First-principles data

compound  system  method  remark  oxygen K-edge absorption threshold shift ΔE relative to the same atom in the absence of the defect [eV]  ΔE_centroid (O K-edge XAS, relative to the same atom without the defect) [eV]
amorphous InGaZnO4 (cooled at 3 K/ps)  O atom (neighbours Ga at 1.84 Å (which has 4 O), Zn at 1.94 Å (4 O), In at 2.14 Å (6 O); 3.08 Å from the defect) at an O vacancy (charge +2; the missing O was bonded to 1 Ga and 2 Zn; nearest metals Ga at 2.0 Å, Zn at 2.1 Å, Zn at 2.7 Å, Ga at 3.1 Å and Ga at 3.1 Å)  LAK with a full core hole on r2SCAN geometries  such values missed their lab check; a learned potential made the glass; the structure isn't a minimum in HSE06; includes a lasting rearrangement of the glass  -0.44  -0.10